According to rev-vdW-DF2 + harmonic transition-state theory, inward diffusion of N at the Ru(10-10) surface (the most weakly bound atom of an adsorbed layer of 10.1 N atoms/nm² (7 per cell), with the others left on the surface, from its most stable site on the surface to that up to 2.15 Å deep) (remark: not checked against measurements; metastable, as a structure with two adatoms bonded lies lower; the saddle leads to a state with another adatom moved) has a log10 k (k in s⁻¹) at 200 °C of 3.6, a log10 k (k in s⁻¹) at 300 °C of 5.2 and a log10 k (k in s⁻¹) at 400 °C of 6.4.

At the r2SCAN+rVV10 + harmonic transition-state theory on rescaled rev-vdW-DF2 geometries and vibrations level, diffusion of subsurface N toward the stepped Ir(211) surface (the most weakly bound atom of an adsorbed layer of 9.6 N atoms/nm² (7 per cell), with the others left on the surface, from its most stable site up to 2.15 Å deep to that on the surface) (remark: not checked against measurements) shows a log10 k (k in s⁻¹) at 200 °C of 7.9, a log10 k (k in s⁻¹) at 300 °C of 8.9 and a log10 k (k in s⁻¹) at 400 °C of 9.5.

At the transition-state theory on r2SCAN-D4//PBE0-D3(BJ) with Lindemann falloff level, the gas-phase reaction Al(N(CH3)2)2(CH3) → AlH(N(CH3)2)(CH3) + CH3NCH2 (remark: the same calculation in ωB97M-V missed its lab check on main-group rates; the saddle lies below the separated products) shows a log10 k(T, p) in s⁻¹ for T = 300 °C, p = 100 Pa, bath gas N2 of -1.3.

According to BEEF-vdW + harmonic transition-state theory on rescaled rev-vdW-DF2 geometries and vibrations, the outward F diffusion step at the NiSi(111) surface terminated by Ni and Si (axes b < a < c, the most weakly bound atom of an adsorbed layer of 5.2 F atoms/nm² (4 per cell), with the others left on the surface, from its most stable site 2.15 to 4.3 Å deep to that up to 2.15 Å deep) (remark: not checked against measurements) has a log10 k (k in s⁻¹) at 200 °C of 3.8, a log10 k (k in s⁻¹) at 300 °C of 5.3 and a log10 k (k in s⁻¹) at 400 °C of 6.4.

At the transition-state theory on r2SCAN+rVV10 level, the reaction Ca-O + HF → Ca-F + H-O of one molecule with one Ca-O bond in CaMgSi2O6 with an amorphous structure (at one 2.43 Å bond picked as typical, with the attacked Ca bonded to 7 O, and the leaving O to 1 Si and 3 Ca at angles of 105°, 110° and 117° to the bond) (remark: not checked against measurements; a learned potential made the glass; other bonds change too; the search is unsure in glasses with a metal; no tunnelling or back reaction) shows a log10 of the rate constant in s⁻¹ from the pre-reaction complex at 400 °C of 7.2, a log₁₀ k_eff (effective rate per bond in s⁻¹, equilibrium with 1 bar gas, 400 °C) of 4.6, a log10 of the rate constant in s⁻¹ from the pre-reaction complex at 900 °C of 9.9 and a log₁₀ k_eff (effective rate per bond in s⁻¹, equilibrium with 1 bar gas, 900 °C) of 5.0.

At the RPBE + harmonic transition-state theory on rescaled rev-vdW-DF2 geometries and vibrations level, inward diffusion of B at the Rh(100) surface (1.7 B atoms/nm², from its most stable site on the surface to that up to 2.15 Å deep) (remark: not checked against measurements) shows a log10 k (k in s⁻¹) at 200 °C of 0.3, a log10 k (k in s⁻¹) at 300 °C of 2.6 and a log10 k (k in s⁻¹) at 400 °C of 4.2.

According to transition-state theory on r2SCAN+rVV10, the reaction As-As + HCl → As-Cl + H-As of one molecule with one As-As bond in amorphous As2Se3 (at one 2.53 Å bond picked for a low product, with the attacked As bonded to 2 Se and 1 As, and the leaving As to 1 Se and 2 As at angles of 85° and 95° to the bond) (remark: not checked against measurements; a learned potential made the glass; may be several orders of magnitude too high; no tunnelling or back reaction) has a log10 of the rate constant in s⁻¹ from the pre-reaction complex at 25 °C of -8.9 and a log₁₀ k_eff (effective rate per bond in s⁻¹, equilibrium with 1 bar gas, 25 °C) of -16.9.

At the RPBE + harmonic transition-state theory on rescaled rev-vdW-DF2 geometries and vibrations level, outward diffusion of C at the Si/Ti-terminated TiSi(210) surface (axes b < c < a, 1.0 C atoms/nm², from its most stable site 2.15 to 4.3 Å deep to that up to 2.15 Å deep) (remark: not checked against measurements) shows a log10 k (k in s⁻¹) at 200 °C of -1.4, a log10 k (k in s⁻¹) at 300 °C of 1.1 and a log10 k (k in s⁻¹) at 400 °C of 2.9.